DFT results

formula	symmetry	method	calculated band gap [eV]
Fe12SbO4(PO4)7	P1	r²SCAN+U	2.18